According to r2SCAN, ZnCdTaN3 in C2/m has a mean atomic volume of 12 A^3/atom.

At the PBEsol level, a neutral arsenic monovacancy (VAs) (site 1 of 4) in Ga6AlAs4Sb3 in Cm (42 atoms/cell) shows a theoretical energy separation between the highest filled and lowest empty states of 0.000 eV.

At the HSE06 level, a gold-on-silicon substitution (AuSi) in chalcopyrite MgSiAs2 in I-42d (1/8 substitution) (remark: doubtful: it includes the strain energy of another functional's geometry) shows a substitutional energy of 2.9 eV.

According to r2SCAN+D3(BJ)-ATM, O substituting for N in Zr6In2N in Fm-3m (1 in 4) has a density of states within about 0.4 eV of the Fermi energy of 0.894 states/eV per atom.

At the r2SCAN+SOC level, the (110) surface of Mg2YAu in Cmcm (12.1 Å film) shows a theoretical Eg of 0.0 eV.

According to r2SCAN, Ni6In2Sn3Sb in Pmm2 has a lattice parameter a of 4.323 angstrom, a lattice parameter b of 5.235 angstrom, a c of 9.043 angstrom, a density of 8.599 g/cm3, a ⟨dNN⟩ of 2.606 angstrom and an average nearest-neighbor distance around In (CN = 6) of 2.643 angstrom.

At the HSE06 level, V2RhPd2 in I4/mmm (remark: doubtful: it includes the strain energy of another functional's geometry) shows an enthalpy of formation of -0.4 eV/atom.

At the PET-MAD-S 1.6 (machine-learned potential) level, CsPbI2Cl in Pmn21 shows a bulk modulus of 15 GPa.